DFT results

Task: estimate the DFT-PBEsol result for KClF6 (R-3) (+2.25% uniaxial strain along [11-20]) (remark: without LO-TO splitting).
Answer: highest optical phonon frequency at Γ 584 cm-1

Q: What does PBEsol+D3(BJ) give for γ-nitrogen (at 1 GPa)?
A: The wavenumber of the lowest-lying optical phonon at the Brillouin zone centre (negative if imaginary) is 46.91 cm-1.

Q: What does optB86b-vdW give for MoNbTi (Imma, No. 74)?
A: The electronic DOS in a window of about ±0.2 eV centered on the Fermi energy is 1.136 states/eV per atom.

Q: What does MACE-MPA-0 (machine-learned potential) give for TiW2NbC4 (Pmm2)?
A: The incompressibility is 340 GPa.

Q: What does MACE-MPA-0 (machine-learned potential) give for Ga₂CO (R3̄m, No. 166)?
A: The elastic stiffness coefficient c11 is 185.4 GPa, the elastic stiffness coefficient c12 is 188.3 GPa, the elastic stiffness coefficient c13 is 90.97 GPa, the elastic stiffness coefficient c33 is 275.1 GPa and the elastic stiffness coefficient c44 is 8.67 GPa.

Q: What does r2SCAN+D3(BJ) give for B₂Cl₃I₃ (Pm, No. 6) (at 4.5 GPa)?
A: The cell volume per atom is 25.5 Å3/atom.

Task: estimate the LAK result for InSc₃O (Pm3̄m, No. 221).
Answer: electronic DOS in a window of about ±0.2 eV centered on the Fermi energy 0.722 states/eV per atom

Task: estimate the DFT (r2SCAN) result for SrCu2GeSi (I4mm).
Answer: mass per unit volume 5.882 g/cm³, average nearest-neighbour interatomic distance 2.587 Å, lattice parameter a 4.202 Å, c-axis lattice parameter 10.09 Å and ⟨d⟩ from the Cu site to its 4 NNs 2.448 Å